MgPd$_{2}$(0 1 0) surface in No. 62, film thickness 8.2 Å by HSE06 hybrid DFT => density of states within about 0.2 eV of the Fermi level 0.174 states/eV per atom
Pd$_{2}$AgCu$_{3}$(1 0 1) surface in No. 123, film thickness 8.5 Å by r2SCAN+rVV10+SOC => density of states within about 0.2 eV of the Fermi level 0.316 states/eV per atom
Ta$_{2}$Rh$_{2}$In(1 0 1) surface in No. 139, film thickness 9.3 Å by r2SCAN+SOC => density of states within about 0.2 eV of the Fermi level 0.813 states/eV per atom
CrPt$_{5}$(1 0 1) surface in No. 123, film thickness 10.6 Å by DFT (PBEsol) (remark: doubtful) => density of states within about 0.2 eV of the Fermi level 1.257 states/eV per atom
IrCo(0 0 1) surface in No. 141, film thickness 5.6 Å by DFT (PBEsol) => density of states within about 0.2 eV of the Fermi level 1.883 states/eV per atom, spin polarisation near the Fermi level -14.01 %, largest spin moment on one atom 1.302 μB
YCu$_{2}$Ga$_{2}$(1 0 0) surface in No. 129, film thickness 6.1 Å by HSE06 hybrid DFT => density of states within about 0.2 eV of the Fermi level 0.507 states/eV per atom
Ti5IrGa2 in I4/mmm, (100) surface, 11.3 Å film by HSE06 hybrid DFT => density of states within about 0.2 eV of the Fermi level 0.658 states/eV per atom
TaNbWMo, (110)-oriented film, approximately 9 Å thick, with Co on the outermost Mo sites by DFT (PBEsol) => density of states within about 0.2 eV of the Fermi level 0.945 states/eV per atom